First-principles data

With r2SCAN, we obtain for RbCuCdS2 in I-4m2, No. 119 an average volume per atom of 23.4 A^3/atom. Calculations on GdPaIr4 in F-43m with r2SCAN yield an average volume per atom of 17.9 A^3/atom. Calculations on Cs2NaTmF6 in Fm-3m with PBE yield an average volume per atom of 19.1 A^3/atom. With r2SCAN+rVV10, we obtain for Zn2MnGa2N5 in P1, No. 1 an average volume per atom of 11.2 A^3/atom. With PBE, we obtain for hR24-WB3 in R-3m an average volume per atom of 8.6 A^3/atom. With HSE06, we obtain for NaCu3S2 in P-3m1, No. 164 an average volume per atom of 22.1 A^3/atom. With r2SCAN, we obtain for La3CO2I3 in P-1, No. 2 an average volume per atom of 29.0 A^3/atom. With r2SCAN+rVV10, we obtain for BaTm2O4 in Fd-3m, No. 227 an average volume per atom of 16.6 A^3/atom.